crystal  space group  system  method  remark  result
Cd2Ge2PAs3  C2  -  SevenNet-l3i5 (machine-learned potential)  without LO-TO splitting  maximum zone-center phonon frequency (no LO-TO splitting) 321 cm-1
rhombohedral NaLiGeTeO₆  R3, rhombohedral  -2% biaxial strain in the (0001) plane  HSE06  -  volume 11.5 A^3/atom